DFT results

Compound, Space group, Theory, Result
GaIn4Zn3Ba2, "P-4m2, no. 115", DFT-r2SCAN, interband ε2 (3 eV) 14; interband ε2 (5 eV) 4.6
AlAuCu, "I4mm, no. 107", DFT-r2SCAN, interband ε2 (3 eV) 14; interband ε2 (5 eV) 5.1
HgLi2I4, "I-42m, no. 121", r2SCAN+rVV10, calculated least direct gap 2.40 eV; calculated band gap with spin-orbit coupling 2.11 eV
Fe7Sc3B2, "R-3m, no. 166", DFT-r2SCAN, states at the Fermi level 0.37 per eV per atom